{"formula": "Cs2Y2W3O13", "sg": "No. 15", "xc": "DFT (r2SCAN)", "volume per atom [Å³/atom]": 19.5}
{"formula": "AcGa2", "sg": "No. 191", "xc": "DFT (PBEsol)", "total magnetic moment per atom [μB per atom]": 0.00}
{"formula": "α-Na2MgPb", "case": "wavelength: 250, thickness: 10", "xc": "DFT (PBEsol)", "power reflection coefficient at 250 nm [%]": 68, "−ε1/ε2 at 250 nm": 1.70, "CIE 1976 lightness (L*)": 80, "redness (a*)": 7, "colour coordinate b*": -1, "chroma C*": 7}
{"formula": "Rb2NaAs", "sg": "No. 194", "xc": "r²SCAN+rVV10", "total magnetic moment per atom [μB per atom]": 0.00}
{"formula": "ordered Ba0.5Sr0.5TiO3", "sg": "No. 160", "experiment": "Ba0.5Sr0.5TiO3 (alloy, Pm-3m): optical gap = 3.2 eV (film, spin-coated at 8000 rpm on Si, annealed at 850 C, Tauc plot from reflectance)", "xc": "DD-r²SCANH with spin-orbit coupling", "computed electronic band gap [eV]": 4.05}
{"formula": "Th2N2S", "sg": "No. 164", "xc": "hybrid DFT (HSE06)", "computed electronic band gap [eV]": 2.42}
{"formula": "zinc-blende CuCl", "sg": "F-43m", "experiment": "electronic permittivity = 3.7", "xc": "DFT (r2SCAN)", "optical dielectric constant": 4.53}
{"formula": "TlSbS2", "sg": "No. 15", "xc": "DFT (PBE)", "formation energy per atom [eV atom⁻¹]": -0.34}
{"formula": "Cd5Zr2S4Cl10", "sg": "No. 3", "xc": "HSE06+D3", "computed electronic band gap [eV]": 2.72}
{"formula": "In2TeSe", "sg": "R3m", "xc": "DFT (r2SCAN)", "m*_DOS,h [m0]": 0.835, "vertical energy spacing from the valence band edge to the next band below [eV]": 0.54, "mean effective mass m* of the heavier charge carrier [m0]": 0.34}
{"formula": "1T-ZrTe2", "xc": "hybrid DFT (HSE06)", "computed electronic band gap [eV]": 0.00}
{"formula": "Sc3Ir3GeP2", "sg": "No. 189", "xc": "DFT (r2SCAN)", "smallest principal value of the phonon-limited resistivity tensor at 300 K [μΩ·cm]": 15.10, "electrical resistivity anisotropy ratio (max/min)": 8.05, "Ziman resistivity ρe-ph at T = 77 K (r²SCAN) [μΩ·cm]": 5.70, "phonon-limited (1/ρ)(dρ/dT) at T = 300 K from r2SCAN [% per K]": 0.37, "Drude momentum relaxation time at T = 300 K calculated with r²SCAN [fs]": 11.0, "Drude plasma frequency calculated with r2SCAN [eV]": 3.50}